We ran r²SCAN+rVV10 on a top Al atom (originally bonded to 3 F and 3 O) carrying 3 CF3COO (the surface has 3 F fewer) on fluorinated α-Al2O3(0001), with 10.2 F per nm² (in a rebuilt form of the surface, 1.37 nm² cell) (remark: a state may be metastable; the surface has many rebuilt forms, and lower ones may exist) and found that its Al Bader charge is 2.62 e, its total Bader charge on the ligands is -2.61 e, its outward displacement of the Al atom is 0.43 Å, its smallest bond length linking the aluminum atom to the surface is 1.82 Å and its number of bonds still linking the Al atom to the surface is 3.